Calculated properties

Within DFT (r2SCAN), In on the Al site (site 6 of 6) in PtNiCu2Al6 (P3m1, trigonal) (1-in-24 replacement) is found to have an energy of substitution of 0.79 eV.
Vanadium on the W site in ω-tungsten diboride (1-in-16 replacement) was studied in PET-OMat-S (machine-learned potential), where its energy of substitution equals -1.15 eV.
Within r²SCAN+D3(BJ)-ATM, N on the O site (site 3 of 4) in strontium tetraborate (SrB4O7) (Pmn21, orthorhombic) (1-in-28 replacement) (remark: doubtful: it includes the strain energy of another functional's geometry) is found to have an energy of substitution of 5.16 eV.
Within r²SCAN+SOC, Zr substituting for Y in YPdGe2 (P21/m) (1 in 8) (remark: doubtful: it includes the strain energy of another functional's geometry) is found to have an energy of substitution of 1.29 eV.
Zr on the Ti site (site 1 of 2) in Ti3Rh (Cmcm, orthorhombic) (1-in-24 replacement) was studied in DFT (PBEsol), where its energy of substitution equals 0.53 eV.
Within MACE-MPA-0 (machine-learned potential), Pt substituting for Ir (next to 4 Ir, 6 Ta and 2 W) in Ta3WIr4 (Pmmm) (1 in 16) is found to have an energy of substitution of -0.19 eV.
Hf substituting for Nb in NbPtSi (Pnma) (1 in 8) was studied in vdW-DF2, where its energy of substitution equals -0.85 eV.
Te on the S site in Pd3Sn2S2 (I213, cubic) (1-in-8 replacement) was studied in PET-MAD-S 1.6 (machine-learned potential), where its energy of substitution equals 0.56 eV.
Within DFT (PBEsol), Br on the Te site (3-fold site) in AsTe2 (C2/m, monoclinic) (1-in-24 replacement) is found to have an energy of substitution of -0.58 eV.
Within hybrid DFT (HSE06), Bi on the Ge site in Li2ZnGeS4 (Pc, monoclinic) (1-in-4 replacement) is found to have an energy of substitution of 2.02 eV.
W substituting for Ta in Ti3Ta2NbRu6 (P-3m1) (1 in 8) was studied in DFT (r2SCAN), where its energy of substitution equals 1.61 eV.
Within MACE-MPA-0 (machine-learned potential), Sb on the Sn site in D019 Ni3Sn (1-in-6 replacement) is found to have an energy of substitution of 0.12 eV.
Se on the O site (next to 1 Ni and 2 W) in monoclinic nickel tungstate (1-in-16 replacement) was studied in optPBE-vdW (remark: not the ground state; doubtful: it includes the strain energy of another functional's geometry), where its energy of substitution equals 4.83 eV.
Within DFT (PBEsol), Cr on the Sn site in ilmenite zinc metastannate (1-in-8 replacement) is found to have an energy of substitution of -0.11 eV.
As on the S site in Hf2TiSSe5 (P3m1, trigonal) (1-in-4 replacement) was studied in PET-OMat-S+D3(BJ) (machine-learned potential), where its energy of substitution equals 2.58 eV.
C substituting for N in Ga4Al2N3P3 (R3) (1 in 6) was studied in DFT (PBEsol), where its energy of substitution equals 1.80 eV.
Rh on the Si site (site 2 of 2) in silicon diselenide (SiSe2) (P21/c, monoclinic) (1-in-8 replacement) was studied in vdW-DF-cx (remark: doubtful: it includes the strain energy of another functional's geometry), where its energy of substitution equals 1.76 eV.
Within DFT (PBEsol), P on the S site in Cu2HgSnS2Se2 (C2, monoclinic) (1-in-8 replacement) is found to have an energy of substitution of 0.86 eV.
Within DFT (r2SCAN), Li on the Zn site (site 2 of 5) in CaYZn10 (Pmmm, orthorhombic) (1-in-20 replacement) is found to have an energy of substitution of 0.04 eV.
Within PET-OMat-S (machine-learned potential), Ru on the Co site in CoAuSn2 (P-3m1, trigonal) (1-in-9 replacement) is found to have an energy of substitution of 0.22 eV.
Cu on the Au site in Ca2AuAg (Fm-3m, cubic) (1-in-8 replacement) was studied in r²SCAN+SOC, where its energy of substitution equals 1.73 eV.
Bi on the Sn site (site 2 of 3) in La2Pt3AgSn4 (P-4m2, tetragonal) (1-in-16 replacement) was studied in DFT (r2SCAN), where its energy of substitution equals 0.90 eV.
Within hybrid DFT (HSE06), Ni on the Cr site in AgCrTiS4 (P2/m, monoclinic) (1-in-4 replacement) (remark: doubtful: it includes the strain energy of another functional's geometry) is found to have an energy of substitution of 1.83 eV.
Ag substituting for Zn in ZnO (F-43m) (1 in 16) was studied in WC (remark: doubtful: it includes the strain energy of another functional's geometry), where its energy of substitution equals 4.07 eV.
Within DFT (PBEsol), Si on the As site (next to 1 As and 3 Pd) in IrPd3As8 (R-3, rhombohedral) (1-in-16 replacement) is found to have an energy of substitution of 0.34 eV.
Within AM05, K on the Ba site in Ba2Pd3Ga4Sn (C222, orthorhombic) (1-in-6 replacement) (remark: doubtful: it includes the strain energy of another functional's geometry) is found to have an energy of substitution of 1.67 eV.
Mo on the Ti site (6-fold site) in Ti3NiGe2Si2 (Pm, monoclinic) (1-in-12 replacement) was studied in PET-MAD-S 1.6 (machine-learned potential), where its energy of substitution equals 0.83 eV.
Ti substituting for Hf (site 1 of 2) in Hf2InTe4 (P2/m) (1 in 8) was studied in vdW-DF-C09 (remark: doubtful: it includes the strain energy of another functional's geometry), where its energy of substitution equals 0.31 eV.
S on the N site (site 1 of 6) in Sn2GeSi3N8 (Cm, monoclinic) (1-in-16 replacement) was studied in DFT (r2SCAN), where its energy of substitution equals 2.53 eV.
As on the Sb site (3-fold site) in InSb2Se3 (P-3m1, trigonal) (1-in-12 replacement) was studied in r²SCAN+D3(BJ), where its energy of substitution equals -0.10 eV.
Ga on the Zn site in HfPd9Zn2 (P4/mmm, tetragonal) (1-in-4 replacement) was studied in DFT (PBEsol), where its energy of substitution equals -0.76 eV.
Within PET-OMat-S (machine-learned potential), Bi substituting for Sn (site 2 of 3) in Pb3Sn3SSe5 (P3m1) (1 in 12) is found to have an energy of substitution of 0.39 eV.